Calculated properties

CrF₆K₂Mg (I4/mmm) by HSE06 (remark: doubtful: it includes the strain energy of another functional's geometry) -> ΔH_mix relative to KCrF₃ (C2/m) and KMgF₃ (C2/m) 5.317 meV atom⁻¹